Calculated properties

When the strontium magnesium zinc telluride SrMgZnTe in F-43m is calculated with r2SCAN+rVV10, the enthalpy of formation is -0.38 eV per atom.

When SrNi2Si2 in I4/mmm is calculated with r2SCAN meta-GGA, the enthalpy of formation is -0.56 eV per atom.

We ran HSE06 hybrid DFT on the potassium lithium bismuth oxide KLi₆BiO₆ in R-3m and found that its enthalpy of formation is -1.71 eV per atom.

We ran r2SCAN meta-GGA on the calcium aluminum antimonide Ca₅Al₂Sb₆ in Pbam and found that its enthalpy of formation is -0.95 eV per atom.

We ran r2SCAN meta-GGA on the scandium hafnium titanium nitride Sc₂Hf₃Ti₇N₁₂ in P-3m1 and found that its enthalpy of formation is -1.96 eV per atom.

We ran r2SCAN meta-GGA on Na₅AsS₄F₂ in Amm2 and found that its enthalpy of formation is -1.56 eV per atom.

We ran r2SCAN+rVV10 on SrAuSeF in Cmme and found that its enthalpy of formation is -2.23 eV per atom.

When NaGeBr3 in Cc is calculated with r2SCAN+rVV10, the enthalpy of formation is -1.04 eV per atom.

We ran r2SCAN meta-GGA on the yttrium aluminum carbide Y₃Al₄C₅ in P6₃/mmc and found that its enthalpy of formation is -0.47 eV per atom.

We ran r2SCAN meta-GGA on Ti₂NH₂ in P-3m1 and found that its enthalpy of formation is -1.13 eV per atom.

When potassium metagallate in Pna2₁ is calculated with r2SCAN meta-GGA, the enthalpy of formation is -2.04 eV per atom.

We ran r2SCAN+rVV10 on TlSe-type thallium indium disulfide in I4/mcm and found that its enthalpy of formation is -0.69 eV per atom.

We ran r2SCAN meta-GGA on the rubidium copper mercury phosphide RbCu₄HgP₂ in I4/mmm and found that its enthalpy of formation is 0.00 eV per atom.

When silver(I) fluoride in I-4m2 is calculated with r2SCAN meta-GGA, the enthalpy of formation is -1.11 eV per atom. In experiments on AgF (rock salt (B1), Fm-3m), the formation enthalpy is -204.6 kJ/mol (298.15 K).

We ran r2SCAN meta-GGA on the Ca-Ga-Sn compound Ca₂GaSn in Amm2 and found that its enthalpy of formation is -0.68 eV per atom.

When Cs₂TlPo₆ in I4/mmm is calculated with r2SCAN+rVV10, the enthalpy of formation is -0.47 eV per atom.

We ran r2SCAN meta-GGA on the scandium osmium silicide ScOs₂Si₂ in I4/mmm and found that its enthalpy of formation is -0.66 eV per atom.

We ran r2SCAN meta-GGA on tetragonal lanthanum vanadate in I4₁/amd and found that its enthalpy of formation is -3.30 eV per atom.

We ran r2SCAN meta-GGA on the dysprosium gallium arsenide Dy₂Ga₂As in P6₃/mmc and found that its enthalpy of formation is -1.16 eV per atom.

When the lithium beryllium iodide Li₃Be₂I₇ in C2/m is calculated with r2SCAN meta-GGA, the enthalpy of formation is -0.97 eV per atom.

We ran r2SCAN meta-GGA on the copper iridium oxide CuIrO₂ in R-3m and found that its enthalpy of formation is -0.56 eV per atom.

We ran r2SCAN meta-GGA on BaPbF6 in P-1 and found that its enthalpy of formation is -2.94 eV per atom.

We ran r2SCAN meta-GGA on RbHClF in R3m and found that its enthalpy of formation is -1.92 eV per atom.

We ran r2SCAN+rVV10 on the potassium yttrium sulfide KYS₂ in R-3m and found that its enthalpy of formation is -2.21 eV per atom.

When the potassium copper oxide KCuO in Cmcm is calculated with r2SCAN meta-GGA, the enthalpy of formation is -1.07 eV per atom.

We ran r2SCAN meta-GGA on the Hf-Ti-V-Ga compound HfTiV₂Ga₂ in Amm2 and found that its enthalpy of formation is -0.35 eV per atom.

We ran r2SCAN+U on Li2NiUO4 in Imm2 and found that its enthalpy of formation is -2.37 eV per atom.

We ran r2SCAN meta-GGA on potassium pentavanadate in P31m and found that its enthalpy of formation is -2.54 eV per atom.

We ran r2SCAN meta-GGA on the scandium rhodium phosphide ScRh₅P in P4/mmm and found that its enthalpy of formation is -0.68 eV per atom.

When the Ti-Zn compound TiZn₇ in Fm-3m is calculated with r2SCAN meta-GGA, the enthalpy of formation is -0.06 eV per atom.

We ran r2SCAN meta-GGA on the Mn-Be-Al compound MnBe₂Al₂ in P-1 and found that its enthalpy of formation is 0.09 eV per atom.

We ran r2SCAN+rVV10 on SbTe in Fm-3m and found that its enthalpy of formation is 0.03 eV per atom.